| formula | space group | functional | result |
|---|---|---|---|
| OF$_2$ | Aea2 | r²SCAN0 | calculated direct gap E$_g$^dir 7.57 eV; density 1.89 g/cm³; decomposition energy (negative if stable) 105 meV atom⁻¹ |
| MgH$_2$ | P-3m1 | HSE06 | calculated direct gap E$_g$^dir 5.91 eV |
| KBaYWO6 | P42/mmc | HSE06 | calculated direct gap E$_g$^dir 3.92 eV; calculated band gap with SOC 3.91 eV |
| HfOS | R3m | HSE06 | calculated direct gap E$_g$^dir 3.19 eV |